When Ta₁₁CrGe₂₄ (C222) is calculated with r²SCAN, the mass density is 10.94 g/cm^3, the energy relative to competing phases is 45 meV per atom, the crystal binding energy relative to isolated atoms is 5.27 eV/atom and the DOS at the Fermi level is 0.38 per eV per atom.
We ran r2SCAN+rVV10 on MoN2H2 (R3m) and found that its mass density is 5.28 g/cm^3, its energy relative to competing phases is -78 meV per atom and its crystal binding energy relative to isolated atoms is 4.61 eV/atom.
We ran r²SCAN on VSiO(PO₄)₂ (P1̄) and found that its mass density is 2.62 g/cm^3, its energy relative to competing phases is 41 meV per atom and its crystal binding energy relative to isolated atoms is 5.73 eV/atom.
We ran r²SCAN on BaSc₆Ir₆Al₂Sb₂ (P4̄m2) and found that its mass density is 9.19 g/cm^3, its energy relative to competing phases is 36 meV per atom, its crystal binding energy relative to isolated atoms is 5.87 eV/atom and its DOS at the Fermi level is 0.10 per eV per atom.
When Cu₂CdTiS₄ (P4̄2m) is calculated with r²SCAN, the mass density is 4.09 g/cm^3 and the crystal binding energy relative to isolated atoms is 3.97 eV/atom.
When PdCrO₄ (C2/c) is calculated with r2SCAN+U, the mass density is 4.19 g/cm^3 and the energy relative to competing phases is 71 meV per atom.
When HoNi2B2 (C2/c) is calculated with r²SCAN, the mass density is 8.53 g/cm^3, the energy relative to competing phases is -22 meV per atom and the DOS at the Fermi level is 0.44 per eV per atom.
We ran r²SCAN on Ti₃Ru₄Ge (Im3̄m) and found that its mass density is 9.15 g/cm^3, its energy relative to competing phases is 12 meV per atom, its crystal binding energy relative to isolated atoms is 6.17 eV/atom and its DOS at the Fermi level is 0.10 per eV per atom.
When YZnAsO (R3̄m) is calculated with r2SCAN+rVV10, the mass density is 5.92 g/cm^3, the energy relative to competing phases is 12 meV per atom and the crystal binding energy relative to isolated atoms is 5.03 eV/atom.
We ran r²SCAN on Co9Ni2Si26 (P-3m1) and found that its mass density is 4.68 g/cm^3, its energy relative to competing phases is 38 meV per atom, its crystal binding energy relative to isolated atoms is 5.01 eV/atom and its DOS at the Fermi level is 0.29 per eV per atom.
When CsMg₆Hf₁₁Cd₃ZnB₃₀ (P31m) is calculated with r²SCAN, the mass density is 7.19 g/cm^3, the energy relative to competing phases is 58 meV per atom, the crystal binding energy relative to isolated atoms is 5.90 eV/atom and the DOS at the Fermi level is 0.14 per eV per atom.
We ran r²SCAN on Zr₃Fe₃SiP₂ (P6̄2m) (spin-unpolarized) and found that its mass density is 6.97 g/cm^3, its crystal binding energy relative to isolated atoms is 5.54 eV/atom and its DOS at the Fermi level is 0.593 per eV per atom.
We ran r²SCAN on PdPt3Sc4O14 (C2/m) and found that its mass density is 7.58 g/cm^3, its energy relative to competing phases is 94 meV per atom and its crystal binding energy relative to isolated atoms is 5.54 eV/atom.
We ran r²SCAN on PdReN2 (P63/mmc) and found that its mass density is 11.96 g/cm^3, its energy relative to competing phases is -127 meV per atom, its crystal binding energy relative to isolated atoms is 5.47 eV/atom and its DOS at the Fermi level is 0.20 per eV per atom.
We ran rev-vdW-DF2 on carbon dioxide (Pnma) and found that its mass density is 1.56 g/cm^3 and its energy relative to competing phases is 21 meV per atom. Experimentally, CO2 (cubic, Pa-3) has a density of 1.56 g/cm³ (194 K).
We ran r²SCAN on Cu₅CdV₂O₁₂ (Pn3̄) and found that its mass density is 6.26 g/cm^3, its energy relative to competing phases is 99 meV per atom, its crystal binding energy relative to isolated atoms is 4.53 eV/atom and its DOS at the Fermi level is 0.24 per eV per atom.
When SrCaAlTaO6 (I-4) is calculated with r²SCAN, the mass density is 6.25 g/cm^3 and the crystal binding energy relative to isolated atoms is 6.60 eV/atom.
When CmHf₆N₉ (R3̄) is calculated with r²SCAN, the mass density is 10.56 g/cm^3, the energy relative to competing phases is 54 meV per atom and the crystal binding energy relative to isolated atoms is 7.12 eV/atom.
When Cs₂RbPd₃In₅ (P6̄m2) is calculated with r2SCAN+rVV10, the mass density is 4.55 g/cm^3, the energy relative to competing phases is 68 meV per atom, the crystal binding energy relative to isolated atoms is 2.98 eV/atom and the DOS at the Fermi level is 0.46 per eV per atom.
We ran r2SCAN+rVV10 on Zr2CuSi2AsTe (P4/nmm) and found that its mass density is 6.38 g/cm^3, its crystal binding energy relative to isolated atoms is 5.25 eV/atom and its DOS at the Fermi level is 0.182 per eV per atom.
We ran r2SCAN+U on KMo₂(PO₄)₃ (P2₁2₁2₁) and found that its mass density is 3.43 g/cm^3 and its energy relative to competing phases is 14 meV per atom.
We ran r2SCAN+U on CdNiFe15Ge7O32 (Cm) and found that its mass density is 5.56 g/cm^3, its energy relative to competing phases is 23 meV per atom and its DOS at the Fermi level is 0.22 per eV per atom.
We ran r²SCAN on Sc2Te2Se (P63/mmc) and found that its mass density is 4.93 g/cm^3, its energy relative to competing phases is 82 meV per atom and its crystal binding energy relative to isolated atoms is 4.56 eV/atom.
We ran r²SCAN on NaMg₂Zr₅N₄ (P3̄m1) and found that its mass density is 4.93 g/cm^3, its energy relative to competing phases is 44 meV per atom, its crystal binding energy relative to isolated atoms is 5.62 eV/atom and its DOS at the Fermi level is 0.48 per eV per atom.